L12 TiIr3 (Pm-3m), at 2 GPa by PBEsol+DMFT => largest long-lived d-shell local moment in the paramagnetic state 0.039 μB, max. instantaneous d moment 1.566 μB, mass enhancement m*/m 1.015
PbCoGdSi₂ (Aem2, orthorhombic), at 7.5 GPa by PBEsol+DMFT => largest long-lived d-shell local moment in the paramagnetic state 0.072 μB, max. instantaneous d moment 1.306 μB, mass enhancement m*/m 1.100
C₁₀H₁₄N₄NiO₁₀ (P1̄, triclinic) by PBEsol+DMFT => largest long-lived d-shell local moment in the paramagnetic state 1.862 μB, max. instantaneous d moment 1.903 μB
Pt₆IrFe (I4/mmm, tetragonal), (001) in-plane biaxial strain of +2% by PBEsol+DMFT => largest long-lived d-shell local moment in the paramagnetic state 2.802 μB, max. instantaneous d moment 2.974 μB
Cr₃WV₄N₄ (Amm2, orthorhombic) by PBEsol+DMFT => largest long-lived d-shell local moment in the paramagnetic state 0.162 μB, max. instantaneous d moment 1.953 μB, mass enhancement m*/m 1.293
AlB2-type manganese diboride (P6/mmm, hexagonal) by PBEsol+DMFT => largest long-lived d-shell local moment in the paramagnetic state 1.826 μB, max. instantaneous d moment 2.501 μB
BiMn₂Na₃O₆ (C2/m, monoclinic) by PBEsol+DMFT => largest long-lived d-shell local moment in the paramagnetic state 3.909 μB, max. instantaneous d moment 3.982 μB
MoTiPtS₆ (P3m1, trigonal) by PBEsol+DMFT => largest long-lived d-shell local moment in the paramagnetic state 0.184 μB, max. instantaneous d moment 1.834 μB, mass enhancement m*/m 1.186
AlW₆Mo (P4/mmm, tetragonal) by PBEsol+DMFT => largest long-lived d-shell local moment in the paramagnetic state 0.000 μB, max. instantaneous d moment 1.711 μB, mass enhancement m*/m 1.007
Nb2NiAl3 (R-3m) by PBEsol+DMFT => largest long-lived d-shell local moment in the paramagnetic state 0.134 μB, max. instantaneous d moment 1.741 μB, mass enhancement m*/m 1.150
MnCdS2 (P-4m2) by PBEsol+DMFT (remark: not the ground state) => largest long-lived d-shell local moment in the paramagnetic state 4.813 μB, max. instantaneous d moment 4.832 μB
HfZr2CrC4 (P-1), C2/m order by PBEsol+DMFT => largest long-lived d-shell local moment in the paramagnetic state 1.495 μB, max. instantaneous d moment 2.343 μB, mass enhancement m*/m 2.820
Ga₃CoMn₂ (P4/mmm, tetragonal) by PBEsol+DMFT => largest long-lived d-shell local moment in the paramagnetic state 2.776 μB, max. instantaneous d moment 3.126 μB
LaRuPbSi (P21/m) by PBEsol+DMFT => largest long-lived d-shell local moment in the paramagnetic state 0.083 μB, max. instantaneous d moment 1.452 μB, mass enhancement m*/m 1.057
Al3RhCo4Ir4 (P2/m) by PBEsol+DMFT => largest long-lived d-shell local moment in the paramagnetic state 1.392 μB, max. instantaneous d moment 1.820 μB, mass enhancement m*/m 2.909
Ti3Ag3Au (Cmcm), Cmcm order with 44% unlike pairs by PBEsol+DMFT => largest long-lived d-shell local moment in the paramagnetic state 0.566 μB, max. instantaneous d moment 1.752 μB, mass enhancement m*/m 1.489
ZnTiLa₂As₂O₂ (P4̄m2, tetragonal), +1.5% [100] uniaxial strain, lateral dimensions fixed by PBEsol+DMFT => largest long-lived d-shell local moment in the paramagnetic state 0.494 μB, max. instantaneous d moment 1.700 μB, mass enhancement m*/m 1.364
Co₈MoWTi₂ (P3m1, trigonal) by PBEsol+DMFT => largest long-lived d-shell local moment in the paramagnetic state 0.331 μB, max. instantaneous d moment 1.781 μB, mass enhancement m*/m 1.426
MoIr2Co (Ama2) by PBEsol+DMFT => largest long-lived d-shell local moment in the paramagnetic state 0.357 μB, max. instantaneous d moment 1.766 μB, mass enhancement m*/m 1.368
Hf6NiGa2 (P-62m), -1% uniaxial strain along [0001] by PBEsol+DMFT => largest long-lived d-shell local moment in the paramagnetic state 0.000 μB, max. instantaneous d moment 1.066 μB, mass enhancement m*/m 1.012
Zn₂BeMnS₄ (I4̄2m, tetragonal), using the MgBeZn₂S₄ cell parameters by PBEsol+DMFT => largest long-lived d-shell local moment in the paramagnetic state 4.789 μB, max. instantaneous d moment 4.811 μB
La5CoSn (P4/mmm), -3.6% biaxial strain in the (001) plane by PBEsol+DMFT => largest long-lived d-shell local moment in the paramagnetic state 0.167 μB, max. instantaneous d moment 1.481 μB, mass enhancement m*/m 1.052
ZrTiSe2H2Br2 (R3m) by PBEsol+DMFT => largest long-lived d-shell local moment in the paramagnetic state 0.038 μB, max. instantaneous d moment 1.510 μB
V₃Se₄ (P1̄, triclinic) by PBEsol+DMFT => largest long-lived d-shell local moment in the paramagnetic state 2.143 μB, max. instantaneous d moment 2.572 μB